According to rev-vdW-DF2, a 3-atom Sn cluster on bare Si(100), with buckled dimers (p(2×2)) (unreacted with the surface) (remark: the same calculation in r2SCAN+rVV10 missed its lab check) has an energy of the heaped or upright form less the flat-lying form of 1.80 eV.

At the DFT (PBEsol) level, a 6-atom Rh cluster on Cu(100) (unreacted with the surface) (remark: the same calculation in r2SCAN+rVV10 missed its lab check) shows an energy of the heaped or upright form less the flat-lying form of 1.34 eV.

At the rev-vdW-DF2 level, a 2-atom Mo cluster on fluorinated α-Al2O3(0001), with 15.3 bridging F per nm² (unreacted with the surface) (remark: the same calculation in r2SCAN+rVV10 missed its lab check) shows an energy of the heaped or upright form less the flat-lying form of 0.01 eV.

According to RPBE, a 4-atom Al cluster on TiN(111), with a full layer of NH in the places of the next N (unreacted with the surface) (remark: the same calculation in r2SCAN+rVV10 missed its lab check; an idealized termination) has an energy of the heaped or upright form less the flat-lying form of -0.89 eV.

According to r2SCAN+rVV10, Au_5 cluster supported on a MoS2 monolayer (without surface reaction) (remark: this method missed its lab check; the program warned about an electronic state; the flat form isn't level) has an energy of the heaped or upright form less the flat-lying form of -0.29 eV.

At the rev-vdW-DF2 level, an Cu cluster (n = 5) deposited on α-cristobalite SiO2(101) with 4.9 Q³ (single) silanols per nm² (without surface reaction) (remark: the same calculation in r2SCAN+rVV10 missed its lab check; may include a change of the surface itself; the flat form isn't level) shows an energy of the heaped or upright form less the flat-lying form of 0.04 eV.

According to DFT (PBEsol), a 3-atom Pt cluster on Ru(0001) (unreacted with the surface) (remark: the same calculation in r2SCAN+rVV10 missed its lab check) has an energy of the heaped or upright form less the flat-lying form of 1.96 eV.

According to r2SCAN+rVV10, a 2-atom W cluster on θ-TaN(0001), with a full layer of NH in the places of the next N (unreacted with the surface) (remark: this method missed its lab check; rests on an intact structure that is metastable against reacting with the surface; the slab's magnetism may be an artefact; an idealized termination) has an energy of the heaped or upright form less the flat-lying form of 0.53 eV.